Q: What does HSE06+D3(BJ)//r²SCAN+rVV10 give for Ru4 cluster on freestanding monolayer MoS2 with one in 16 top S atoms missing (unreacted on the surface) (remark: the same calculation in r2SCAN+rVV10 missed its lab check; rests on an intact structure that is metastable against reacting with the surface)?
A: The energy of the heaped or upright form less the flat-lying form is 0.06 eV.

Q: What does harmonic transition-state theory on RPBE//rev-vdW-DF2 give for the reaction MoCp(CO)2(NO)* → Mo(cyclo[CCHCHCHCH])(CO)2(NO)* + H* on Mo(110) (remark: it probably has a faster way to split)?
A: The 200 °C forward rate constant, log10(k/s⁻¹) is -10.5, the 300 °C forward rate constant, log10(k/s⁻¹) is -6.5, the 400 °C forward rate constant, log10(k/s⁻¹) is -3.6 and the log10 of the reactive sticking coefficient at 300 °C is 0.0.